DFT results

| compound | space group | theory | remark | result | observed |
|---|---|---|---|---|---|
| HfV3O9 | Ama2 | r2SCAN+U | the magnetic order is undecided | largest atomic magnetic moment 0.62 Bohr magnetons; saturation magnetic polarisation Js 0.05 T; energetic preference for ferromagnetism over the lowest-lying alternative ordering 0.0 meV per magnetic atom | - |
| GdUSe4 | Imm2 | r2SCAN | the magnetic order is undecided | largest atomic magnetic moment 7.00 Bohr magnetons; saturation magnetic polarisation Js 0.71 T; abs((N_↑ − N_↓)/(N_↑ + N_↓)) at EF 85 % | - |
| MgTi5Ga3 | P63/mcm | r2SCAN | the magnetic order is undecided | largest atomic magnetic moment 0.30 Bohr magnetons; saturation magnetic polarisation Js 0.00 T; abs((N_↑ − N_↓)/(N_↑ + N_↓)) at EF 0.00 %; energetic preference for ferromagnetism over the lowest-lying alternative ordering -1 meV per magnetic atom | - |
| CoNi | P-6m2 | r2SCAN | - | largest atomic magnetic moment 1.98 Bohr magnetons; saturation magnetic polarisation Js 1.41 T; abs((N_↑ − N_↓)/(N_↑ + N_↓)) at EF 71 %; energetic preference for ferromagnetism over the lowest-lying alternative ordering 110 meV per magnetic atom | Co0.5Ni0.5 (alloy, fcc, Fm-3m): saturation moment per atom 1.173 μB (298 K); CoNi (Fm-3m): ordered moment 1.8 μB (for Co, neutron diffraction) |
| NaCaFe2Si4O12 | P1 | r2SCAN+U | - | largest atomic magnetic moment 4.02 Bohr magnetons; saturation magnetic polarisation Js 0.00 T; energetic preference for ferromagnetism over the lowest-lying alternative ordering -2 meV per magnetic atom | - |
| Y3Ni | Pnma | r2SCAN | - | largest atomic magnetic moment 0.08 Bohr magnetons; saturation magnetic polarisation Js 0.08 T; abs((N_↑ − N_↓)/(N_↑ + N_↓)) at EF 3 %; energetic preference for ferromagnetism over the lowest-lying alternative ordering 7 meV per magnetic atom | - |
| Mn6GeSi | P4/mmm | r2SCAN | - | largest atomic magnetic moment 3.55 Bohr magnetons; saturation magnetic polarisation Js 0.26 T; abs((N_↑ − N_↓)/(N_↑ + N_↓)) at EF 70 %; energetic preference for ferromagnetism over the lowest-lying alternative ordering -193 meV per magnetic atom | - |
| TaCo2Pd | R-3m | r2SCAN | - | largest atomic magnetic moment 1.24 Bohr magnetons; saturation magnetic polarisation Js 0.00 T; abs((N_↑ − N_↓)/(N_↑ + N_↓)) at EF 0.00 %; energetic preference for ferromagnetism over the lowest-lying alternative ordering -5 meV per magnetic atom | - |
| Ti5Fe3 | P4/mmm | r2SCAN | the magnetic order is undecided | largest atomic magnetic moment 0.64 Bohr magnetons; saturation magnetic polarisation Js 0.04 T; abs((N_↑ − N_↓)/(N_↑ + N_↓)) at EF 9 %; energetic preference for ferromagnetism over the lowest-lying alternative ordering 1 meV per magnetic atom | - |
| MnTi2O5 | Cmcm | HSE06 | - | largest atomic magnetic moment 4.10 Bohr magnetons; saturation magnetic polarisation Js 0.00 T; energetic preference for ferromagnetism over the lowest-lying alternative ordering -17 meV per magnetic atom | - |
| Mn2As | P4/nmm | r2SCAN | the magnetic order is undecided | largest atomic magnetic moment 3.99 Bohr magnetons; saturation magnetic polarisation Js 0.00 T; abs((N_↑ − N_↓)/(N_↑ + N_↓)) at EF 0.00 %; energetic preference for ferromagnetism over the lowest-lying alternative ordering -121 meV per magnetic atom | ordered moment 3.5 μB (tetragonal, for Mn, 290 K, Mn II site) |
| Al2VO5 | Pnnm | r2SCAN+U | - | largest atomic magnetic moment 0.73 Bohr magnetons; saturation magnetic polarisation Js 0.00 T; energetic preference for ferromagnetism over the lowest-lying alternative ordering -2 meV per magnetic atom | - |
| Sc4Cr2O9 | P-3c1 | r2SCAN+U | - | largest atomic magnetic moment 2.43 Bohr magnetons; saturation magnetic polarisation Js 0.00 T; energetic preference for ferromagnetism over the lowest-lying alternative ordering -12.1 meV per magnetic atom | - |
| Fe3Ni8 | C2/m | r2SCAN | - | largest atomic magnetic moment 3.12 Bohr magnetons; saturation magnetic polarisation Js 1.41 T; abs((N_↑ − N_↓)/(N_↑ + N_↓)) at EF 66 %; energetic preference for ferromagnetism over the lowest-lying alternative ordering 39 meV per magnetic atom | - |